Simulation summary

compound & symmetry & system & method & remark & result \\
\hline
amorphous InZnO_x (In/Zn = 1/1) & - & In atom (bonded to 5 O at 2.11 to 2.24 Å), defect-free quenched configuration #4 & r2SCAN with semicore states & such values missed their lab check, which had only other elements; a learned potential made the glass & ¹¹⁵In quadrupole coupling C_Q (eQV_zz/h) 187 MHz \\
reaction SiH2F(a) → SiH2(a) + F(a) on IrSi(011), Si termination, b < a < c axis convention & - & - & rev-vdW-DF2 & this method missed its lab check; the saddle has no imaginary mode on a rigid slab & energy barrier for the surface reaction from the adsorbed initial state 0.32 eV \\
pristine Pt(111) & - & one impact of a neutral 6.8 eV Xe atom, incident at 30° from the normal, on a line that passes 0.39 Å from Pt at the top and 0.99 Å from Pt 2.3 Å below the top, slab at 0 K & r2SCAN molecular dynamics & not checked against measurements; one trajectory, not a mean & number of broken bonds remaining in the slab 0.00 \\
o-HfO2 & Pca21 & point defect Co_i, in the lowest-lying minimum on its diffusion path & HSE & the supercell may bias an open shell's anisotropy; not checked against measurements & minimum eigenvalue of the elastic dipole tensor P(q = +3), electron chemical potential at the VBM (positive for a defect that expands the host) 11.5 eV; intermediate principal value of the elastic dipole tensor (positive = expansive) for charge state +3, Fermi level at the VBM 16.5 eV; largest principal value of the elastic dipole tensor in charge state +3 with the Fermi level at the VBM (positive for lattice expansion) 39.2 eV \\
otherwise H-covered Ge(001)-2×1 & - & reaction SiH4(g) → SiH3* + H* (dissociative adsorption; SiH3 goes to the Ge atom and H to the Sn atom) at the two atoms of one dimer (bare Ge and bare Sn), 2.56 nm² cell & r2SCAN+rVV10 & - & formed Si-Ge bond length in the final state (FS) 2.37 Å; formed H-Sn bond length in the final state (FS) 1.72 Å \\
gaseous ZnCpMe⁻ & - & doublet, rearranged, anion of: (cyclopentadienyl)(methyl)zinc & ωB97X-D3(BJ) & the ion is at best metastable & ZPE correction 3.174 eV \\
diamond cubic Si & Fd-3m & interstitial H, net spin 0 μB at charge +1 and 1 μB at charge 0 & HSE & one charge is never the lowest (negative U); such values missed their lab check & reorganization energy in charge state +1, from the optimized geometry of charge state 0 0.04 eV; dimensionless Huang–Rhys coupling constant S for the defect relaxing in charge state +1 from its charge 0 geometry 1.3; effective vibrational quantum ħΩ at charge +1 along the generalized coordinate Q between charge states +1 and 0 36 meV; reorganization energy in charge state 0, from the optimized geometry of charge state +1 0.04 eV; dimensionless Huang–Rhys coupling constant S for the defect relaxing in charge state 0 from its charge +1 geometry 1.2; effective vibrational quantum ħΩ at charge 0 along the generalized coordinate Q between charge states +1 and 0 34 meV \\
gas-phase reaction Si(CH3)2(N(CH3)2)2 + SiF(OSiH3)3 → SiF(CH3)2(N(CH3)2) + Si(OSiH3)3(N(CH3)2) & - & second reactant: a molecular model of a fluoride; surface modeled: silica & ωB97M-V//ωB97X-D3(BJ) & not checked against measurements & H(products) − H(reactants) at 298 K -17.0 kJ mol⁻¹; free enthalpy of reaction ΔrG at 100 °C and 1 bar -22.1 kJ mol⁻¹; free enthalpy of reaction ΔrG at 200 °C and 1 bar -23.5 kJ mol⁻¹; free enthalpy of reaction ΔrG at 300 °C and 1 bar -24.9 kJ mol⁻¹; free enthalpy of reaction ΔrG at 400 °C and 1 bar -26.3 kJ mol⁻¹ \\